Computed values

We ran HSE06 on r2SCAN geometries on an O atom (bonded to 3 Ga; 2.89 Å from the defect) at an O vacancy holding one H (charge -1; as H on metal; the missing O was bonded to 2 In and 1 Ga; nearest metals In at 1.9 Å, In at 2.1 Å, Ga at 2.4 Å, Ga at 3.3 Å and Ga at 3.4 Å) in amorphous In-Ga-Zn-O (In:Ga:Zn = 3:2:1) (remark: such values missed their lab check; a learned potential made the glass; it may ionize in a larger cell; metals trap two of the electrons, and in HSE06 such forms are almost never as stable as charge +1) and found that its C_Q(¹⁷O) is 5.30 MHz.